First-principles data

a-ZrO2, reaction Zr-O + H2S → Zr-SH + H-O of one molecule with one Zr-O bond, for one 2.01 Å Zr–O bond chosen for its low-energy transition state, attacked Zr coordinated by 6 O, leaving O by 3 Zr, Zr–O–Zr angles 99° and 151° to that bond by PBE0-D3(BJ) on r²SCAN+rVV10 geometries (remark: barely checked against measurements; a learned potential made the glass; other bonds change too; probably about 0.2 eV too low, to judge by coupled cluster on molecules; the search is unsure in glasses with a metal; the highest of 2 saddles; includes the molecule's move from another atom, where it may react more easily; next to no barrier is left with zero-point energy; the attacked bond doesn't fully break; a higher saddle may lie on the way) → transition-state energy above the molecule's lowest state beside the bond 0.04 eV
H interstitial in amorphous In-Sn-O (In:Sn = 5:1), charge: +1, geometry: hydroxyl, O–Sn: 2.08 Å, O–In: 2.33 Å, H to next O: 2.0 Å by r2SCAN (remark: a learned potential made the glass; this method's wavenumbers just missed their lab check) → O-H stretching vibration wavenumber without anharmonic correction 3395 cm^-1, r(O–H) 0.984 angstrom, Bader charge on H 0.61 e
gas-phase abstraction Ru(C6H6)(chd) + F → Ru(cyclo[CH2CHCHCHCHCH])(C6H6) + HF, chd: 1,3-cyclohexadiene by ωB97X-D3(BJ) → entropy of reaction at 298 K and 1 bar 21.6 J/(mol K), zero-point energy difference (products minus reactants) -11.9 kJ mol⁻¹
clean (111) surface of germanium in its 2×2 adatom reconstruction, reaction PH2C(CH3)3(g) → PH2* + C(CH3)3* (dissociative adsorption; PH2 goes to the Ge rest atom and C(CH3)3 to the Ge adatom) at an adatom and the nearest rest atom (bare Ge and bare Ge), 1.66 nm² supercell by rev-vdW-DF2//r²SCAN+rVV10 (remark: not checked against measurements) → binding energy before reaction (negative if bound) -0.61 eV
rock-salt AlN co-doped with 12.5 at.% Li and 25 at.% Si (cation basis), fully relaxed, single Al30Si12Li6N48 SQS by r²SCAN+rVV10 → effective coordination number of Al 5.8, mean bond length around Al 2.001 angstrom, effective coordination number of Li 5.8, mean bond length around Li 2.090 angstrom, effective coordination number of Si 5.5, mean bond length around Si 1.903 angstrom
pristine monoclinic HfO2(001), Cl atom (bonded to Zr, and to 2 Hf of the surface) of intact adsorbed ZrCl4, θ = 0.95 nm⁻² by r²SCAN on r²SCAN+rVV10 geometries (remark: the surface is metastable, as it has a lower form; partly dissociated, with a bond stretched by over 18%; a bond of the surface opens) → Bader charge on Cl in the ground state -0.70 e, Cl Bader charge (core-hole state, incl. hole charge) 0.00 e, adsorbate Bader electron gain in the core-hole state (overstates charge transfer) 0.20
SiH2N(C(CH3)(NCH3))(CH3)* → SiHN(C(CH3)(NCH3))(CH3)* + H* over NiSi(010), Ni/Si termination, axes b < a < c by optB88-vdW//rev-vdW-DF2 (remark: not checked against measurements) → ΔrE for separately adsorbed species -0.29 eV
GaAs (F-43m) with B on 1.56% of the Ga sites (3.4×10²⁰ cm⁻³), periodic array of neutral dopants, at the undoped r2SCAN lattice, no spin-orbit coupling by r2SCAN (remark: not checked against measurements) → computed host Eg without dopants 0.925 eV, computed lowest unoccupied minus highest occupied band energy in the doped supercell over the k-point set 0.871 eV
bulk GaSb (F-43m) in which Ge substitutes for 6.25% of the Sb (N_Ge = 1.1×10²¹ cm⁻³), periodic dopant array, charge state q = 0, cell fixed to the undoped r2SCAN+rVV10 lattice, no SOC by TASK on r²SCAN geometries (remark: not checked against measurements) → energy difference between the valence band edge and the Fermi level (Ev − EF) 0.408 eV, EC − EF 1.238 eV
O vacancy in a-Ga2O3, number of atoms: 180, sample index: 5 by HISS + transition-state theory with r²SCAN prefactors (remark: a learned potential made the glass; not checked against measurements) → log10 of the diffusion pre-exponential factor D0 in cm²/s, charge state +2, 100 to 400 °C -0.5
osmium (Os) [#194], N interstitial migration, along [001], the fastest diffusion direction, p(NH3) = p(H2) = 1 bar, assuming a dilute solution and no compound formation by RPBE + harmonic transition-state theory on rescaled r²SCAN geometries and vibrations (remark: the same calculation in r2SCAN missed its lab check on diffusivities; reaching this path from the most stable site may cost more) → log₁₀[Φ/(atoms m⁻¹ s⁻¹)] at 100 °C -45.4, log₁₀[Φ/(atoms m⁻¹ s⁻¹)] at 400 °C -14.7, log₁₀[Φ/(atoms m⁻¹ s⁻¹)] at 800 °C -0.2
amorphous indium gallium zinc oxide (In:Ga:Zn = 2:1:2 in atomic ratio) with interstitial oxygen, site hosting a peroxide (O₂²⁻) unit at defect charge 0, one O lying 1.94 and 1.95 Å from two Zn atoms, the other 1.90 Å from Ga and 2.10 Å from Zn by DD-PBE0 (remark: a learned potential made the glass; not checked against measurements, and a related check on crystals missed; a single hole may be bound too weakly; one site in one model; includes a lasting rearrangement of the glass; a lower form of another sort isn't counted) → effective two-electron correlation energy (U_eff) -1.16 eV
amorphous InGaZnO4, O atom (bonded to 2 In and 1 Ga; 2.73 Å from the defect) at an O vacancy holding one H (charge -1; as H on metal; the missing O was bonded to 3 In and 1 Zn; nearest metals In at 2.1 Å, In at 2.1 Å, In at 2.4 Å, Zn at 2.4 Å and Zn at 3.0 Å) by HSE06 on r²SCAN geometries (remark: such values missed their lab check; a learned potential made the glass; it may ionize in a larger cell; metals trap two of the electrons, and in HSE06 such forms are almost never as stable as charge +1) → ¹⁷O NMR quadrupolar coupling parameter C_Q 4.34 MHz
reaction [Ti(PO4)(OH)3(H2O)]²⁻ + H3PO4 ⇌ [Ti(HPO4)2(OH)2(H2O)]²⁻ + H2O in aqueous solution, ligand, in any protonation state: phosphate by ωB97M-V/SMD//B3LYP-D4 with 12 explicit outer waters (remark: not checked against measurements, and ωB97M-V/SMD's mean absolute error on binding constants is 2.5 log units) → log_10 K (25 °C) 7.0, ΔrG⦵(25 °C) -40.1 kJ mol⁻¹
free-standing Hf0.5Zr0.5O2 slab (parent phase: tetragonal P42/nmc, orientation: (100), cation layers: 8), indexed using lattice parameters 3.6, 3.6 and 5.2 Å, alternating planes of hafnium and zirconium, uptake of 3 NH3 per 37 Å² cell on each face by r²SCAN on r²SCAN+rVV10 geometries (remark: not checked against measurements; some molecules are loosely bound and turn easily; sensitive to the arrangement of H) → magnitude of the vacuum potential step across the slab 0.00 eV
tantalum disilicide (TaSi2) [#180], Bi diffusion by exchange with a vacancy, occupying the Si lattice site, associated with a missing Si atom by PBEsol on r²SCAN geometries (remark: the same calculation in r2SCAN missed its lab check) → extrinsic diffusion activation energy (fixed vacancy concentration) 0.53 eV